Computed values

r2SCAN with HSE06 band edges gives scheelite-type zirconium(IV) silicate (remark: only lower bounds) a p type limit above valence band of 1.24 eV and a n type limit below conduction band of 0.40 eV.